DFT results

| Compound | Space group | System | Method | Remark | Result |
|---|---|---|---|---|---|
| ordered Cd2P3I0.5Cl0.5 | C2 | (010) in-plane biaxial strain of +1.6% | GLLB-SC | - | hole effective mass (harmonic mean over directions) 0.592 m_e |
| Ag2Se4SrZr | Cmm2 | - | DFT-PBE | - | hole effective mass (harmonic mean over directions) 0.548 m_e; arithmetic mean of the Voigt and Reuss shear moduli 11.56 GPa; Young's modulus (Voigt–Reuss–Hill average) 29.63 GPa |
| ordered ScIn0.5Ga0.5S3 | R3 | - | DFT (LDA) | - | hole effective mass (harmonic mean over directions) 0.810 m_e |
| Nb2O10TaV | Pm | - | PBE+U | - | hole effective mass (harmonic mean over directions) 2.201 m_e |
| CGeK4S6 | P-62m | - | PBE+D3(BJ) | doubtful | hole effective mass (harmonic mean over directions) 3.415 m_e |
| BaIO2P | Cmcm | - | DFT-PBEsol | - | hole effective mass (harmonic mean over directions) 2.991 m_e |
| cubic AlLaO3 | Pm-3m | (001) in-plane biaxial strain of +1.6% | PBEsol+D3(BJ) | doubtful | hole effective mass (harmonic mean over directions) 0.879 m_e |
| CrMo2O12W | Imm2 | - | DFT (LDA) | doubtful | hole effective mass (harmonic mean over directions) 0.722 m_e |
| Cu3NbS2O2 | Cmm2 | - | DFT-r2SCAN | - | hole effective mass (harmonic mean over directions) 1.129 m_e |
| Ge2O6ScTa | Amm2 | - | TPSS | - | hole effective mass (harmonic mean over directions) 0.812 m_e |
| BaSrHf2O6 | Fm-3m | - | DFT-PBEsol | doubtful | hole effective mass (harmonic mean over directions) 1.214 m_e |
| orthorhombic Ca2Si | - | ε_[010] = -1%, uniaxial | DFT-PBEsol | doubtful: the gap is so narrow that the bands may be inverted | hole effective mass (harmonic mean over directions) 0.417 m_e |
| β-N4Si3 | P63/m | uniaxial strain ∥ [0001]: +1.5%, transverse dimensions constant | PBE+D3 | - | hole effective mass (harmonic mean over directions) 0.974 m_e |
| GeSe6Sn2 | P-31m | - | TASK | - | hole effective mass (harmonic mean over directions) 0.434 m_e |
| BaMgO7Te2 | Ama2 | ε_[100] = +1.5%, uniaxial | DFT-r2SCAN | doubtful | hole effective mass (harmonic mean over directions) 1.943 m_e |
| ordered K0.5Li0.5Br0.5I0.5 | R3m | 1.5 GPa | DFT-PBE | doubtful | hole effective mass (harmonic mean over directions) 0.891 m_e |
| ordered CdSn0.5Ge0.5O3 | R3 | (0001) in-plane biaxial strain of +1% | DFT-r2SCAN | - | hole effective mass (harmonic mean over directions) 2.244 m_e |
| ordered In0.5GaAl0.5O3 | R3 | - | WC | doubtful | hole effective mass (harmonic mean over directions) 1.630 m_e |
| ordered CsBr0.5I0.5 | P4/mmm | - | DFT-r2SCAN | doubtful | hole effective mass (harmonic mean over directions) 1.395 m_e |
| Al3Ga2InP6 | Cm | fixed InGa2Al3As6 cell | DFT-PBEsol | - | hole effective mass (harmonic mean over directions) 0.217 m_e |
| Li8O6Pb | R-3 | ε_[0001] = -1.6%, uniaxial | DFT-r2SCAN | doubtful | hole effective mass (harmonic mean over directions) 2.288 m_e |
| K3O8Ta | I-42m | (001) in-plane biaxial strain of +1.5% | WC | - | hole effective mass (harmonic mean over directions) 3.863 m_e |
| GaIn5P6 | P3m1 | ε_[0001] = -0.75%, uniaxial | SCAN | - | hole effective mass (harmonic mean over directions) 0.189 m_e |
| CaHBO3 | P21/c | +2% biaxial strain in the (001) plane | DFT-PBE | - | hole effective mass (harmonic mean over directions) 2.916 m_e; energy difference ΔE with respect to the unstrained lattice 3.180 meV/atom; average in-plane stress (σxx + σyy)/2 (tensile > 0) 2.534 GPa |